Simulation summary

r2SCAN+rVV10, against HSE06's band edges run on trirutile-type Al2O6Te, Mg_Al defect finished: donor level below the CBM = 4.28 eV, acceptor transition level relative to the valence band maximum = 0.76 eV, deepest defect transition level, from the nearer of the VBM and CBM = 0.76 eV
r2SCAN+rVV10, against HSE06's band edges run on PbThTe3 (Pnma), Na on Pb's site finished: donor level below the CBM = 1.68 eV, acceptor transition level relative to the valence band maximum = 0.06 eV, deepest defect transition level, from the nearer of the VBM and CBM = 0.06 eV
r2SCAN+rVV10, against HSE06's band edges run on AsBaSe3 (P21/c, #14), H_i defect finished: donor level below the CBM = 1.06 eV, H_i acceptor level above the VBM = 1.35 eV, deepest defect transition level, from the nearer of the VBM and CBM = 1.06 eV
r2SCAN+rVV10, against HSE06's band edges run on LiAgI2 (I41/amd), interstitial H finished: donor level below the CBM = 1.20 eV, H_i acceptor level above the VBM = 1.21 eV, deepest defect transition level, from the nearer of the VBM and CBM = 1.20 eV
r2SCAN, against HSE06's band edges run on K2SiS3 (C2/m), P on S's site finished: donor level below the CBM = 2.68 eV, dopant acceptor ionisation energy (E_a − E_v) = 1.80 eV, deepest defect transition level, from the nearer of the VBM and CBM = 1.80 eV
r2SCAN, against HSE06's band edges run on Ba3N3RbTe3 (P2/m, #10), H_i defect finished: donor level below the CBM = 1.47 eV, acceptor transition level relative to the valence band maximum = 1.50 eV, deepest defect transition level, from the nearer of the VBM and CBM = 1.03 eV
r2SCAN+rVV10, against HSE06's band edges run on yellow-phase caesium tin iodide, H_i defect finished: donor level below the CBM = 1.65 eV, H_i acceptor level above the VBM = 1.03 eV, deepest defect transition level, from the nearer of the VBM and CBM = 1.03 eV
r2SCAN, against HSE06's band edges run on magnesium aluminium oxide spinel, Mn_Mg defect finished: donor level below the CBM = 4.76 eV
r2SCAN, against HSE06's band edges run on BeCu2S2 (P41212, #92), P_S defect finished: donor level below the CBM = 1.40 eV, dopant acceptor ionisation energy (E_a − E_v) = 1.16 eV, deepest defect transition level, from the nearer of the VBM and CBM = 0.91 eV
r2SCAN, against HSE06's band edges run on Rh2Se4Zn (Fd-3m, #227), H_i defect finished: donor level below the CBM = 0.39 eV, H_i acceptor level above the VBM = 0.94 eV, deepest defect transition level, from the nearer of the VBM and CBM = 0.39 eV
r2SCAN+rVV10, against HSE06's band edges run on ordered Mg0.5Zn0.5Te (I-42d, #122), Sb_Te defect finished: donor level below the CBM = 2.79 eV, dopant acceptor ionisation energy (E_a − E_v) = 0.97 eV, deepest defect transition level, from the nearer of the VBM and CBM = 0.97 eV
r2SCAN, against HSE06's band edges run on Ba2YAlPo5 (Cmc21), interstitial H finished: donor level below the CBM = 0.36 eV, acceptor transition level relative to the valence band maximum = 0.84 eV, deepest defect transition level, from the nearer of the VBM and CBM = 0.36 eV, defect formation energy of the +1 hydrogen interstitial at the valence band edge with respect to gaseous H2 = 0.94 eV
r2SCAN, against HSE06's band edges run on zinc aluminum sulfide (P1, #1), P_S defect finished: donor level below the CBM = 2.69 eV, dopant acceptor ionisation energy (E_a − E_v) = 1.76 eV, deepest defect transition level, from the nearer of the VBM and CBM = 1.70 eV
r2SCAN+rVV10, against HSE06's band edges run on ilmenite-type O3SnTi, Al_Ti defect finished: donor level below the CBM = 1.89 eV
r2SCAN, against HSE06's band edges run on lanarkite-type O5Pb2Se, H_i defect finished: donor level below the CBM = 0.90 eV, H_i acceptor level above the VBM = 2.86 eV, deepest defect transition level, from the nearer of the VBM and CBM = 0.90 eV
r2SCAN+rVV10, against HSE06's band edges run on BeI12Zr6 (R-3, #148), H_i defect finished: donor level below the CBM = 0.48 eV, H_i acceptor level above the VBM = 1.40 eV, deepest defect transition level, from the nearer of the VBM and CBM = 0.48 eV
r2SCAN, against HSE06's band edges run on SrAu2O2 (I41/amd), N on O's site finished: donor level below the CBM = 2.23 eV, dopant acceptor ionisation energy (E_a − E_v) = 0.65 eV, deepest defect transition level, from the nearer of the VBM and CBM = 0.65 eV
r2SCAN, against HSE06's band edges run on H6Mg2Ru (Fm-3m, #225), Li_Mg defect finished: donor level below the CBM = 2.71 eV, dopant acceptor ionisation energy from the valence-band edge = 1.82 eV, deepest defect transition level, from the nearer of the VBM and CBM = 1.82 eV
r2SCAN, against HSE06's band edges run on double perovskite AgCs2F6In (Fm-3m, #225), H_i defect finished: donor level below the CBM = 1.14 eV, acceptor transition level relative to the valence band maximum = 3.01 eV, deepest defect transition level, from the nearer of the VBM and CBM = 1.14 eV
r2SCAN+rVV10, against HSE06's band edges run on CsCuO (Cmcm, #63), H_i defect finished: donor level below the CBM = 1.13 eV, H_i acceptor level above the VBM = 1.28 eV, deepest defect transition level, from the nearer of the VBM and CBM = 1.07 eV
r2SCAN+rVV10, against HSE06's band edges run on Br3SnTl (Cmcm, #63), In_Sn defect finished: donor level below the CBM = 1.12 eV, acceptor transition level relative to the valence band maximum = 1.12 eV, deepest defect transition level, from the nearer of the VBM and CBM = 1.12 eV
r2SCAN+rVV10, against HSE06's band edges run on BiSb3Se6 (Pmc21), interstitial H finished: donor level below the CBM = 0.49 eV, H_i acceptor level above the VBM = 0.91 eV, deepest defect transition level, from the nearer of the VBM and CBM = 0.49 eV
r2SCAN+rVV10, against HSE06's band edges run on CuGeI3 (P-3m1, #164), H_i defect finished: donor level below the CBM = 1.66 eV, H_i acceptor level above the VBM = 1.20 eV, deepest defect transition level, from the nearer of the VBM and CBM = 1.13 eV
r2SCAN, against HSE06's band edges run on 2H-CuO2Y (P63/mmc, #194), H_i defect finished: donor level below the CBM = 2.65 eV, H_i acceptor level above the VBM = 2.19 eV, deepest defect transition level, from the nearer of the VBM and CBM = 1.75 eV